When CdBiO2I (I4mm) is calculated with DFT (r2SCAN), the volume per atom is 20.9 Å3/atom.
We ran PET-OMat-S (machine-learned potential) on Mg2CdZnO4 (R-3m) (at 10 GPa) and found that its volume per atom is 10.1 Å3/atom.
We ran DFT (r2SCAN) on BaSr2CaTe4 (P2/m) (+1% biaxial strain in the (100) plane, other dimensions held) and found that its low-frequency dielectric constant is 12.5.
We ran r²SCAN-L on Mg2ScAg (P4/mmm) and found that its volume per atom is 20.5 Å3/atom.
We ran DFT (PBEsol) on chromium(II) sulfide (P63/mmc, #194) (remark: not the ground state) and found that its net magnetic moment μ is 1.18 μB per atom.
We ran r²SCANh on ordered Ge0.125Si0.875 (P3m1, #156) ((10-10) biaxial strain, ε = -1%) and found that its calculated direct gap E_g,dir is 1.561 eV.
We ran OFR2 on CdLaZnIn2 (I-4m2, #119) and found that its N(E) within ~0.2 eV of E_F is 0.276 states/eV per atom.
When Ca2Au2PSb (P3m1) (at 1 GPa) is calculated with DFT (r2SCAN), the minimum optical phonon frequency ω_min at the Γ point (imaginary modes negative) is 51.73 cm^-1.
When Na2CuAg3Cl6 (C2, #5) ((100) biaxial strain, ε = -1.2%) is calculated with DFT (r2SCAN), the volume per atom is 25.2 Å3/atom.
We ran DD-PBE0 on ordered In0.5Al0.5N (P3m1, #156) ((11-20) biaxial strain, ε = +0.5%) and found that its calculated direct gap E_g,dir is 1.987 eV. As measured, In0.5Al0.5N (alloy, wurtzite, P63mc) has an optical gap of 2.56 eV (film, sputtered on sapphire, degenerate n-type 10^20-10^21 cm-3, Burstein-Moss shifted).
We ran hybrid DFT (HSE06) on Al4N3As (Pmm2, #25) and found that its N(E) within ~0.2 eV of E_F is 0.086 states/eV per atom.
We ran vdW-DF-cx on ordered Ba0.25Ca0.75Te (Pm-3m, #221) and found that its calculated direct gap E_g,dir is 1.440 eV.
When BaCF (C2/m, #12) ((001) biaxial strain, ε = +2.4%) is calculated with PET-MAD-S 1.6 (machine-learned potential), the volume per atom is 22.1 Å3/atom.
When Y2H2SeS3 (Pm, #6) (-0.75% [010] uniaxial strain) is calculated with HSE06+D3(BJ), the calculated bandgap is 2.72 eV.
We ran DFT (r2SCAN) on Cu4Zr2Se3S3 (Cm) and found that its minimum optical phonon frequency ω_min at the Γ point (imaginary modes negative) is 15.39 cm^-1.
We ran r²SCAN+rVV10 on ordered Zr0.5Ti0.5NiGe2 (P4mm, #99) (under 5 GPa) and found that its volume per atom is 14.7 Å3/atom.